Si0.5Ge0.5(100)-(2×1), with one H on each dimer atom, surface Si atom (bonded to 3 Ge, and to Si of the adsorbate; level with the adsorbate-free surface's top heavy atom) beside the adsorbed product of the step Si-H* + SiH2(NEt2)2 → Si-SiH2(NEt2)* + HNEt2, coverage 0.82 per nm² | PBEsol ΔSCF on r²SCAN+rVV10 geometries (remark: its lab check passed, but had no case like this; one random arrangement of the alloy; the product may have lower forms) | Si 2p3/2 binding energy (referenced to the vacuum level of the adsorbate-free surface, calibrated to one measured line) 103.95 eV | ΔBE(Si 2p3/2) vs. the substrate peak -0.14 eV
α-cristobalite SiO2(101) with 4.9 NH2 per nm², Si atom (in Cl5Si2; bonded to 3 Cl and Si) of the adsorbed product of the step N-H* + Si2Cl6 → N-Si(SiCl3)Cl2* + HCl (SiCl3 = trichlorosilyl), coverage 0.61 per nm² | PBEsol ΔSCF on r²SCAN+rVV10 geometries (remark: its lab check passed, but had no case like this; one of several forms of this termination; the surface is metastable, as it has a lower form; the product may have lower forms) | Si 2p3/2 binding energy (referenced to the vacuum level of the adsorbate-free surface, calibrated to one measured line) 107.36 eV | ΔBE(Si 2p3/2) vs. the substrate peak 0.56 eV